Relaxed structures from a DFT study of In on Zn's site at the Se core of the 30° Shockley partial in ZnSe (F-43m)

They can include metastable forms and reference structures, such as a clean host or a free molecule. Learned potentials proposed many of the starting structures, and made any amorphous part.

The defect in the dipole's cell (InSe288Zn287), relaxed in r2SCAN:
576
Lattice="21.4935 -19.6491 0.9503 20.2659 19.6491 -1.1305 0 0 16.0278" pbc="T T T"
Se 11.007 9.369 -0.539
Zn 27.236 10.253 -0.516
Se 27.234 12.683 -0.475
Se 15.688 6.105 -0.379
Zn 24.956 6.973 -0.409
Se 17.986 9.38 -0.376
Se 24.935 9.413 -0.426
Zn 13.331 10.178 -0.438
Zn 20.299 10.205 -0.373
Se 13.357 12.65 -0.434
Se 20.31 12.659 -0.35
Zn 15.685 13.458 -0.361
Zn 22.623 13.493 -0.379
Zn 22.725 3.685 -0.268
Se 22.663 6.131 -0.348
Zn 18.002 6.923 -0.345
Se 22.654 15.943 -0.309
Zn 18.071 16.756 -0.265
Se 25.247 -0.423 -0.071
Zn 13.671 0.371 -0.052
Zn 20.615 0.407 -0.086
Zn 27.495 0.463 -0.091
Se 16.169 -3.696 0.145
Zn 18.459 -2.869 0.081
Zn 25.429 -2.881 0.119
Se 30.206 -3.632 0.233
Se 13.924 -6.976 0.337
Zn 30.189 -6.132 0.325
Zn 11.542 -2.886 0.29
Zn 9.29 -6.173 0.556
Se 9.274 -3.753 0.638
Zn 32.557 -2.918 0.575
Se 37.232 -3.726 0.663
Zn 4.704 -2.862 0.77
Se 39.689 -0.431 0.811
Se 4.772 -0.41 0.89
Se 32.771 -0.422 0.856
Zn 37.409 0.41 0.859
Zn 2.508 0.433 0.968
Se 37.58 2.86 1.06
Zn 9.561 0.29 1.2
Zn 5.103 3.684 1.201
Zn 33.081 3.793 1.204
Se 33.065 6.211 1.275
Zn 30.743 0.668 1.403
Se 9.832 2.773 1.367
Zn 7.512 6.903 1.396
Se 30.753 3.036 1.453
Se 12.169 6.053 1.535
Zn 28.411 7.03 1.462
Se 28.407 9.455 1.475
Zn 26.081 13.504 1.543
Zn 12.191 3.562 1.598
Se 26.13 6.161 1.59
Zn 14.488 6.889 1.613
Se 14.495 9.36 1.573
Se 21.465 9.394 1.628
Zn 16.815 10.182 1.625
Zn 23.771 10.226 1.585
Se 16.839 12.645 1.642
Se 23.772 12.67 1.614
Se 16.953 2.847 1.722
Se 23.898 2.858 1.744
Zn 19.253 3.667 1.744
Zn 26.162 3.725 1.663
Se 19.185 6.119 1.664
Zn 21.489 6.945 1.654
Zn 19.16 13.473 1.659
Se 19.208 15.93 1.731
Zn 21.53 16.774 1.711
Se 21.786 -0.42 1.931
Se 28.709 -0.41 1.937
Zn 17.139 0.398 1.905
Zn 24.067 0.414 1.916
Se 14.863 -0.429 1.951
Se 24.241 -16.765 2.108
Zn 19.634 -15.946 2.135
Se 19.632 -3.684 2.093
Se 26.639 -3.676 2.144
Zn 14.977 -2.873 2.133
Zn 21.932 -2.871 2.081
Se 19.7 -13.495 2.208
Se 26.656 -13.502 2.22
Zn 22.021 -12.671 2.188
Se 22.041 -10.215 2.208
Zn 17.416 -9.393 2.248
Zn 24.362 -9.405 2.224
Se 17.387 -6.95 2.227
Se 24.355 -6.944 2.187
Zn 19.693 -6.134 2.176
Zn 26.676 -6.149 2.234
Zn 28.964 -2.896 2.193
Zn 15.122 -12.647 2.295
Se 29.018 -10.263 2.312
Se 15.105 -10.214 2.332
Se 31.355 -6.96 2.348
Zn 12.75 -6.144 2.337
Se 12.704 -3.719 2.283
Zn 31.339 -9.445 2.401
Zn 10.459 -9.394 2.489
Se 10.447 -6.969 2.543
Zn 33.691 -6.185 2.515
Se 33.737 -3.706 2.581
Zn 8.126 -2.839 2.648
Se 5.824 -3.713 2.747
Zn 36.087 -2.907 2.671
Se 36.237 -0.439 2.849
Zn 40.848 0.418 2.827
Zn 6.008 0.385 2.876
Zn 33.99 0.457 2.881
Se 8.212 -0.475 2.993
Se 1.369 -0.415 2.965
Zn 36.473 3.711 3.076
Se 6.264 2.848 3.192
Se 34.15 2.886 3.186
Zn 31.909 7.025 3.296
Zn 8.659 3.522 3.383
Se 8.672 6.038 3.4
Zn 29.555 3.828 3.473
Se 29.589 6.238 3.452
Zn 10.989 6.882 3.518
Se 11.006 9.366 3.466
Zn 27.238 10.261 3.491
Se 27.237 12.691 3.531
Se 13.438 2.803 3.632
Se 15.69 6.105 3.625
Zn 24.956 6.976 3.598
Se 17.989 9.382 3.63
Se 24.938 9.416 3.581
Zn 13.33 10.176 3.568
Zn 20.302 10.208 3.634
Se 13.357 12.65 3.573
Zn 15.686 13.458 3.646
Zn 22.63 13.499 3.627
Se 27.334 2.891 3.671
Zn 15.735 3.643 3.702
Zn 22.726 3.686 3.74
Se 22.664 6.133 3.659
Zn 18.003 6.924 3.661
Se 20.316 12.662 3.657
Se 22.668 15.948 3.7
Zn 18.073 16.757 3.743
Se 11.438 -0.505 3.846
Se 20.438 2.854 3.761
Se 18.32 -0.418 3.924
Se 25.248 -0.423 3.935
Zn 20.605 0.406 3.916
Zn 27.496 0.463 3.915
Zn 13.654 0.331 3.964
Se 20.765 -16.778 4.13
Zn 23.095 -15.944 4.115
Se 16.155 -3.688 4.142
Se 23.121 -3.683 4.097
Zn 18.448 -2.866 4.083
Zn 25.431 -2.881 4.126
Se 23.169 -13.488 4.188
Zn 18.563 -12.668 4.22
Zn 25.499 -12.679 4.218
Se 18.568 -10.22 4.245
Se 25.527 -10.215 4.231
Zn 20.883 -9.401 4.212
Se 20.864 -6.948 4.182
Zn 16.215 -6.129 4.229
Zn 23.176 -6.14 4.183
Se 30.206 -3.631 4.24
Se 16.247 -13.496 4.284
Zn 13.942 -9.394 4.341
Zn 27.858 -9.421 4.297
Se 13.916 -6.962 4.333
Se 27.864 -6.944 4.251
Zn 30.189 -6.131 4.331
Zn 11.558 -2.845 4.318
Se 11.626 -10.199 4.476
Zn 9.285 -6.134 4.564
Se 9.271 -3.72 4.631
Zn 32.557 -2.918 4.582
Se 37.233 -3.725 4.671
Zn 4.721 -2.851 4.771
Se 39.691 -0.43 4.822
Se 4.811 -0.4 4.893
Se 32.77 -0.422 4.863
Zn 37.411 0.411 4.867
Zn 2.541 0.43 4.972
Se 37.581 2.86 5.067
Zn 5.101 3.689 5.179
Zn 33.081 3.793 5.211
Se 33.065 6.211 5.281
Zn 30.743 0.669 5.411
Se 9.897 2.769 5.428
Zn 7.508 6.918 5.367
Se 30.753 3.036 5.46
Se 12.186 6.088 5.539
Zn 28.411 7.033 5.469
Se 28.407 9.459 5.482
Zn 26.091 13.519 5.546
Zn 12.208 3.612 5.584
Se 26.131 6.163 5.597
Zn 14.504 6.905 5.616
Se 14.503 9.373 5.58
Se 21.469 9.399 5.635
Zn 16.822 10.19 5.63
Zn 23.775 10.235 5.591
Se 16.845 12.651 5.649
Se 23.781 12.68 5.621
Se 16.953 2.851 5.726
Zn 26.162 3.726 5.67
Se 19.187 6.123 5.672
Zn 21.491 6.949 5.66
Zn 19.165 13.478 5.665
Se 19.216 15.935 5.737
Zn 21.539 16.779 5.716
Zn 10.25 0.284 5.752
Se 23.899 2.859 5.751
Zn 19.253 3.671 5.75
Se 21.786 -0.419 5.932
Se 28.708 -0.41 5.944
Zn 17.153 0.403 5.917
Zn 24.067 0.414 5.92
Se 14.883 -0.43 5.971
Se 24.244 -16.765 6.112
Zn 19.636 -15.947 6.142
Se 19.631 -3.684 6.092
Zn 14.988 -2.871 6.147
Zn 21.931 -2.87 6.085
Se 19.701 -13.496 6.215
Se 26.654 -13.496 6.22
Zn 22.022 -12.671 6.195
Se 22.041 -10.215 6.215
Zn 24.362 -9.406 6.23
Se 17.387 -6.951 6.227
Se 24.355 -6.944 6.195
Zn 19.692 -6.133 6.18
Zn 26.676 -6.148 6.241
Se 26.639 -3.676 6.151
Zn 28.964 -2.896 6.2
Zn 15.122 -12.647 6.298
Se 29.017 -10.252 6.31
Se 15.106 -10.215 6.33
Zn 17.416 -9.394 6.252
Zn 12.753 -6.152 6.347
Se 12.717 -3.728 6.293
Zn 31.341 -9.445 6.405
Se 31.356 -6.959 6.354
Zn 10.458 -9.389 6.494
Se 10.446 -6.962 6.545
Zn 33.692 -6.185 6.521
Se 33.737 -3.706 6.588
Zn 8.162 -2.852 6.666
Zn 36.087 -2.907 6.677
Se 5.846 -3.692 6.755
Zn 40.86 0.418 6.833
Se 8.214 -0.427 6.948
Se 36.235 -0.439 6.856
Zn 5.979 0.454 6.886
Zn 33.989 0.458 6.888
Se 1.386 -0.411 6.968
Zn 36.474 3.713 7.082
Se 6.269 2.893 7.189
Se 34.15 2.887 7.192
Zn 8.661 3.634 7.345
Zn 31.908 7.024 7.302
Se 8.665 6.108 7.392
Zn 29.555 3.827 7.479
Se 29.588 6.237 7.458
Zn 11.001 6.892 7.524
Se 11.01 9.375 7.476
Zn 27.24 10.265 7.497
Se 27.24 12.698 7.537
Se 13.449 2.831 7.633
Se 15.694 6.112 7.634
Zn 24.958 6.979 7.604
Se 17.992 9.386 7.638
Se 24.94 9.42 7.588
Zn 13.334 10.181 7.575
Zn 20.305 10.212 7.641
Se 13.359 12.653 7.58
Zn 22.634 13.503 7.633
Se 27.334 2.891 7.678
Zn 15.756 3.654 7.711
Zn 22.727 3.689 7.746
Se 22.666 6.136 7.666
Zn 18.007 6.929 7.669
Se 20.32 12.666 7.664
Zn 15.688 13.46 7.653
Se 22.677 15.953 7.707
Zn 18.074 16.757 7.747
Se 20.44 2.856 7.767
Se 11.462 -0.464 7.916
Se 18.339 -0.42 7.929
Se 25.246 -0.423 7.942
Zn 20.619 0.409 7.923
Zn 27.494 0.463 7.922
Zn 13.707 0.394 7.96
Se 20.768 -16.777 8.136
Zn 23.098 -15.945 8.118
Se 16.171 -3.697 8.146
Se 23.119 -3.682 8.102
Zn 18.459 -2.868 8.089
Zn 25.429 -2.881 8.132
Se 23.171 -13.488 8.195
Zn 18.563 -12.666 8.226
Zn 25.502 -12.679 8.222
Se 25.528 -10.215 8.238
Zn 20.882 -9.4 8.218
Se 20.862 -6.947 8.188
Zn 16.223 -6.138 8.234
Zn 23.175 -6.139 8.189
Se 30.205 -3.63 8.247
Se 16.246 -13.494 8.291
Se 18.567 -10.218 8.251
Zn 13.947 -9.41 8.345
Zn 27.859 -9.423 8.303
Se 13.927 -6.981 8.332
Se 27.865 -6.945 8.258
Zn 30.189 -6.13 8.337
Zn 11.554 -2.868 8.291
Se 11.626 -10.2 8.48
Zn 9.291 -6.141 8.567
Zn 32.557 -2.917 8.589
Se 9.277 -3.715 8.653
Se 37.234 -3.724 8.677
Zn 4.729 -2.846 8.774
Se 39.691 -0.43 8.822
Se 4.835 -0.392 8.903
Se 32.77 -0.422 8.869
Zn 37.411 0.412 8.871
Zn 2.553 0.43 8.98
Zn 9.433 0.311 9.06
Se 37.581 2.861 9.074
Zn 5.098 3.693 9.187
Zn 33.081 3.793 9.217
Se 33.065 6.21 9.287
Zn 30.742 0.668 9.416
Se 9.816 2.78 9.367
Zn 7.503 6.926 9.385
Se 30.753 3.036 9.467
Se 12.169 6.046 9.546
Zn 28.411 7.032 9.475
Se 28.407 9.457 9.487
Zn 12.181 3.551 9.589
Se 26.13 6.163 9.604
Zn 14.487 6.887 9.623
Se 14.496 9.359 9.586
Se 21.47 9.399 9.642
Zn 16.816 10.182 9.637
Zn 23.776 10.234 9.598
Se 23.781 12.68 9.628
Zn 26.09 13.518 9.554
Se 16.959 2.848 9.735
Zn 26.162 3.726 9.677
Se 19.188 6.124 9.679
Zn 21.492 6.95 9.668
Se 16.841 12.646 9.656
Zn 19.161 13.474 9.671
Se 19.211 15.932 9.742
Zn 21.533 16.776 9.718
Se 23.899 2.859 9.758
Zn 19.258 3.672 9.758
Se 21.787 -0.419 9.944
Zn 17.174 0.401 9.916
Zn 24.068 0.414 9.929
Se 14.905 -0.436 9.958
Se 28.707 -0.41 9.95
Se 24.245 -16.764 10.119
Zn 19.636 -15.946 10.147
Se 19.632 -3.684 10.103
Zn 14.998 -2.883 10.142
Zn 21.933 -2.87 10.093
Se 19.7 -13.495 10.221
Se 26.654 -13.495 10.231
Zn 22.022 -12.67 10.2
Se 22.041 -10.215 10.222
Zn 24.362 -9.405 10.236
Se 17.387 -6.951 10.238
Se 24.354 -6.944 10.201
Zn 19.693 -6.133 10.189
Zn 26.675 -6.148 10.247
Se 26.639 -3.675 10.157
Zn 28.963 -2.896 10.207
Zn 15.122 -12.648 10.307
Se 15.106 -10.215 10.341
Se 29.016 -10.247 10.322
Zn 17.416 -9.394 10.26
Zn 12.764 -6.178 10.339
Se 12.73 -3.757 10.269
Zn 31.341 -9.44 10.412
Se 31.356 -6.956 10.362
Zn 10.458 -9.393 10.499
Se 10.448 -6.966 10.549
Zn 33.692 -6.183 10.528
Se 33.737 -3.704 10.594
Zn 36.087 -2.906 10.683
Zn 8.158 -2.844 10.685
Se 5.847 -3.692 10.764
Zn 40.852 0.419 10.834
Se 36.235 -0.438 10.861
Zn 6.002 0.407 10.925
Zn 33.988 0.458 10.894
Se 1.376 -0.413 10.963
Se 8.248 -0.436 11.026
Zn 36.473 3.713 11.089
Se 6.243 2.866 11.203
Se 34.15 2.887 11.199
Zn 8.607 3.602 11.312
Zn 31.909 7.022 11.308
Se 8.662 6.082 11.402
Zn 29.555 3.827 11.486
Se 29.588 6.237 11.465
Zn 10.996 6.888 11.522
Se 11.007 9.369 11.479
Zn 27.239 10.258 11.503
Se 27.237 12.691 11.544
Se 13.436 2.793 11.641
Se 15.687 6.101 11.639
Zn 24.957 6.976 11.611
Se 17.987 9.379 11.644
Se 24.938 9.417 11.595
Zn 13.331 10.178 11.58
Zn 20.301 10.206 11.647
Se 13.357 12.65 11.586
Zn 22.627 13.495 11.639
Se 11.585 -0.625 11.723
Se 27.334 2.89 11.685
Zn 15.744 3.641 11.713
Se 22.664 6.134 11.673
Zn 18.001 6.922 11.674
Se 20.313 12.66 11.67
Zn 15.686 13.458 11.659
Se 22.66 15.946 11.712
Se 20.44 2.854 11.775
Zn 22.727 3.687 11.754
Zn 18.071 16.757 11.753
Se 18.33 -0.419 11.945
Zn 20.615 0.407 11.933
Zn 27.495 0.463 11.929
Se 25.247 -0.424 11.95
Zn 13.755 0.351 11.98
Se 20.767 -16.777 12.143
Zn 23.096 -15.943 12.125
Se 23.12 -3.683 12.111
Zn 18.457 -2.867 12.098
Zn 25.43 -2.882 12.141
Se 23.169 -13.487 12.201
Zn 18.563 -12.667 12.233
Zn 25.498 -12.676 12.229
Se 25.527 -10.213 12.246
Zn 20.882 -9.401 12.226
Se 20.862 -6.948 12.196
Zn 16.22 -6.136 12.243
Zn 23.176 -6.14 12.197
Se 16.165 -3.693 12.157
Se 16.246 -13.494 12.299
Se 18.567 -10.219 12.259
Zn 27.856 -9.418 12.313
Se 13.922 -6.973 12.347
Se 27.864 -6.941 12.266
Zn 30.189 -6.129 12.346
Se 30.205 -3.63 12.254
Zn 11.619 -2.961 12.326
Zn 13.946 -9.405 12.355
Se 11.627 -10.202 12.485
Zn 9.29 -6.158 12.576
Zn 32.557 -2.917 12.596
Se 9.292 -3.728 12.658
Se 37.232 -3.726 12.683
Zn 4.71 -2.862 12.78
Se 39.689 -0.43 12.827
Se 4.789 -0.406 12.902
Se 32.771 -0.421 12.877
Zn 37.409 0.411 12.878
Zn 2.516 0.434 12.981
Se 37.58 2.861 13.081
Zn 5.089 3.699 13.203
Zn 33.08 3.793 13.224
Se 33.064 6.211 13.295
In 9.933 0.232 13.445
Zn 30.743 0.668 13.425
Se 9.861 2.88 13.399
Zn 7.5 6.923 13.391
Se 30.753 3.036 13.474
Zn 28.411 7.029 13.482
Se 28.406 9.454 13.495
Zn 12.257 3.614 13.61
Se 12.18 6.082 13.552
Se 26.13 6.161 13.611
Zn 14.504 6.902 13.631
Se 14.499 9.368 13.593
Se 21.463 9.393 13.649
Zn 16.819 10.186 13.644
Zn 23.77 10.224 13.606
Se 23.768 12.668 13.635
Zn 26.078 13.491 13.563
Se 16.951 2.847 13.741
Zn 26.162 3.724 13.684
Se 19.183 6.12 13.685
Zn 21.488 6.944 13.674
Se 16.84 12.648 13.662
Zn 19.16 13.474 13.679
Se 19.206 15.931 13.749
Zn 21.527 16.776 13.728
Se 23.899 2.858 13.765
Zn 19.253 3.668 13.764
Zn 17.167 0.402 13.939
Zn 24.068 0.413 13.936
Se 14.895 -0.437 14.001
Se 21.787 -0.42 13.951
Se 28.708 -0.41 13.958
Se 24.237 -16.764 14.128
Se 19.631 -3.684 14.111
Zn 21.932 -2.871 14.101
Zn 19.636 -15.946 14.155
Se 19.7 -13.495 14.229
Se 26.65 -13.493 14.237
Zn 22.022 -12.671 14.209
Se 22.041 -10.215 14.23
Zn 24.362 -9.406 14.246
Se 17.386 -6.951 14.245
Se 24.354 -6.945 14.21
Zn 19.692 -6.134 14.196
Se 26.639 -3.677 14.166
Zn 15.006 -2.883 14.164
Zn 28.964 -2.896 14.215
Zn 15.121 -12.647 14.314
Se 29.016 -10.251 14.327
Zn 17.415 -9.394 14.268
Zn 26.676 -6.15 14.258
Se 12.739 -3.754 14.331
Se 15.104 -10.214 14.35
Zn 31.341 -9.445 14.42
Se 31.356 -6.96 14.368
Zn 12.764 -6.179 14.368
Zn 10.46 -9.402 14.506
Zn 33.691 -6.185 14.535
Se 10.451 -6.975 14.556
Se 33.737 -3.706 14.601
Zn 8.127 -2.943 14.694
Zn 36.087 -2.907 14.691
Se 5.812 -3.72 14.769
Zn 40.844 0.418 14.843
Se 36.236 -0.439 14.868
Zn 5.888 0.449 14.917
Zn 33.989 0.458 14.902
Se 1.366 -0.413 14.975
Se 8.098 -0.51 15.09
Zn 36.473 3.713 15.096
Se 6.253 2.876 15.207
Se 34.15 2.887 15.207
Zn 31.908 7.022 15.317
Zn 8.627 3.623 15.416
Se 8.661 6.095 15.41
Zn 29.555 3.826 15.493
Se 29.588 6.236 15.473
Zn 10.999 6.888 15.546
Se 13.44 2.817 15.657
Se 27.334 2.89 15.693
Zn 15.752 3.646 15.728
Se 20.437 2.853 15.781
Se 11.42 -0.493 15.854
Se 18.332 -0.421 15.955
Zn 23.094 -15.943 16.139
Se 23.119 -3.682 16.118
Se 20.764 -16.778 16.151
Se 23.17 -13.488 16.21
Zn 18.562 -12.666 16.24
Zn 25.501 -12.68 16.245
Zn 20.881 -9.4 16.233
Se 20.862 -6.948 16.203
Zn 23.174 -6.14 16.204
Se 16.245 -13.493 16.306
Se 18.567 -10.218 16.267
Se 25.528 -10.217 16.255
Zn 27.86 -9.428 16.325
Se 27.865 -6.949 16.274
Zn 16.221 -6.137 16.253
Zn 13.945 -9.406 16.367
Se 11.626 -10.201 16.496
